DFT results

formula	space group	case	functional	d_NN(Te–Al) at q = -1 [Å]	off-center distance of the Te dopant, charge state -1 [Å]
AlSb	F4̄3m, cubic	Te_{Sb} center	HSE06	2.69	0.23